Calculated properties

amorphous indium zinc oxide with an atomic In:Zn ratio of 2:1, Zn atom (bonded to 4 O; 3.59 Å from the defect) at an O vacancy (charge 0; the missing O was bonded to 3 In and 1 Zn; nearest metals In at 1.2 Å, In at 2.2 Å, In at 2.4 Å, Zn at 2.6 Å and In at 3.6 Å) | r2SCAN meta-GGA (remark: not checked against measurements; a learned potential made the glass; it may ionize in a larger cell; with the core hole its sign may differ) | Zn 1s BE shift (initial state only) vs. mean Zn BE of the defect-free film 0.23 eV | change in the atom's initial-state Zn 1s binding energy on introducing the defect 0.05 eV